At the r2SCAN level, ordered Ga0.25Al0.75N (Pmn2_1, No. 31) shows an elastic stiffness C11 of 396 GPa, an elastic stiffness C12 of 136 GPa, an elastic stiffness C13 of 101 GPa, an elastic stiffness C22 of 395 GPa, an elastic stiffness C23 of 101 GPa and an elastic stiffness C33 of 398 GPa.

At the r2SCAN level, Zr4AlSe8 (F-43m, No. 216) shows an elastic stiffness C11 of 95.6 GPa, an elastic stiffness C12 of 43.8 GPa and an elastic stiffness C44 of 28.3 GPa.

At the r2SCAN level, LaGeS3 (P2_1/c, No. 14) shows an elastic stiffness C46 of -0.1 GPa.

At the r2SCAN level, V2TaHfGe2 (P4mm, No. 99) shows an elastic stiffness C11 of 218 GPa, an elastic stiffness C12 of 190 GPa, an elastic stiffness C13 of 90.9 GPa, an elastic stiffness C33 of 342 GPa, an elastic stiffness C44 of 87.6 GPa and an elastic stiffness C66 of 172 GPa.

According to r2SCAN, β-MoO3 has an elastic stiffness C11 of 85.1 GPa, an elastic stiffness C12 of 10.1 GPa, an elastic stiffness C13 of 25.4 GPa, an elastic stiffness C22 of 67.9 GPa, an elastic stiffness C23 of -19.0 GPa and an elastic stiffness C33 of 171 GPa.

According to r2SCAN, Sc10Sb3Te3 (P-62m, No. 189) has an elastic stiffness C11 of 143 GPa, an elastic stiffness C12 of 65.5 GPa, an elastic stiffness C13 of 32.5 GPa, an elastic stiffness C33 of 149 GPa and an elastic stiffness C44 of 34.7 GPa.

According to r2SCAN, Rh5NiLa8 (I-4, No. 82) has an elastic stiffness C11 of 90.5 GPa, an elastic stiffness C12 of 41.2 GPa, an elastic stiffness C13 of 44.2 GPa, an elastic stiffness C33 of 92.1 GPa, an elastic stiffness C44 of 12.3 GPa and an elastic stiffness C66 of 12.3 GPa.

According to r2SCAN, IrRhO4 (Cmmm, No. 65) has an elastic stiffness C11 of 544 GPa, an elastic stiffness C12 of 65.8 GPa, an elastic stiffness C13 of 195 GPa, an elastic stiffness C22 of 489 GPa, an elastic stiffness C23 of 195 GPa and an elastic stiffness C33 of 601 GPa.

According to r2SCAN, KBCF6 (P21/c) has an elastic stiffness C11 of 31.2 GPa, an elastic stiffness C12 of 8.7 GPa, an elastic stiffness C13 of 13.8 GPa, an elastic stiffness C22 of 38.3 GPa, an elastic stiffness C23 of 9.3 GPa and an elastic stiffness C33 of 36.4 GPa.

At the r2SCAN level, PtAs (P-3m1, No. 164) shows an elastic stiffness C11 of 192 GPa, an elastic stiffness C12 of 123 GPa, an elastic stiffness C13 of 102 GPa, an elastic stiffness C33 of 161 GPa, an elastic stiffness C44 of 39.5 GPa and an elastic stiffness C14 of 17.7 GPa.

At the r2SCAN+rVV10 level, Ag6InBr12 (R-3) shows an elastic stiffness C11 of 55.0 GPa, an elastic stiffness C12 of 34.5 GPa, an elastic stiffness C13 of 19.4 GPa, an elastic stiffness C33 of 29.4 GPa, an elastic stiffness C44 of 7.2 GPa and an elastic stiffness C14 of -2.1 GPa.

According to r2SCAN, CuRh2W (I4/mmm, No. 139) has an elastic stiffness C11 of 359 GPa, an elastic stiffness C12 of 224 GPa, an elastic stiffness C13 of 240 GPa, an elastic stiffness C33 of 402 GPa, an elastic stiffness C44 of 148 GPa and an elastic stiffness C66 of 183 GPa.